Calculated properties

Crystal & Case & Theory & Remark & Hf 4f7/2 core-electron binding energy (CEBE) from the adsorbate-free substrate's vacuum level on a scale anchored to one measured line [eV] \\
\hline
hydroxylated (-111) surface of monoclinic HfO2 with 2.3 terminal and 2.3 bridging OH groups per nm² & surface Hf atom (bonded to 6 O, and to Cl of the adsorbate; 1.5 Å below the adsorbate-free surface's top heavy atom) beside reacted HCl (split into Cl (on Hf) and H (on O)), coverage 0.76 per nm² & PBEsol ΔSCF on r²SCAN+rVV10 geometries & its lab check passed, but had no case like this; its calibration, in a metal, may not carry over; other products may be lower; less sure for a transition metal in a compound & 21.05 \\
low-cristobalite SiO2 (101) facet terminated by single silanols at 4.9/nm² & Hf atom (in Cl3H2HfO3Zr; bonded to 3 O, and to 2 O of the surface) of the adsorbed product of the step Hf-O-H* + ZrCl4 → Hf-O-ZrCl3* + HCl (earlier: HfCl4 binds at O-H and loses Cl as HCl, then H2O replaces the grafted group's Cl with OH, releasing HCl (three times)), coverage 0.61 per nm² & PBEsol ΔSCF on r²SCAN+rVV10 geometries & its lab check passed, but had no case like this; its calibration, in a metal, may not carry over; the product may have lower forms; less sure for a transition metal in a compound & 22.73 \\